* LaBiS in P4/nmm: RPBE (remark: −0.08 eV on another face) adsorption energy of O less that of CO by RPBE 0.41 eV
* MgPt3In5Te in Fmm2: RPBE (remark: +0.66 eV on another face) adsorption energy of O less that of CO by RPBE 0.93 eV